{"formula": "ordered Hf0.5Zr0.5S0.5Se1.5", "sg": "P-3m1", "case": "Bi(Hf), 1/8 substitution", "xc": "rVV10", "substitutional energy [eV]": 4.10}
{"formula": "LaSbP2", "sg": "Cm", "case": "Ba(La), 1/9 substitution", "xc": "HSE06", "calculated occupied-unoccupied gap [eV]": 0.000}
{"formula": "MnFeCo3Pd3", "sg": "C2/m", "xc": "r2SCAN", "atomic volume [A^3/atom]": 13.3}
{"formula": "Mg2Pb4Se5I", "sg": "P3m1", "case": "distant dopant pair", "xc": "HSE06", "remark": "doubtful: it includes the strain energy of another functional's geometry", "pair interaction energy E_int (negative values indicate attraction) [eV]": -0.473}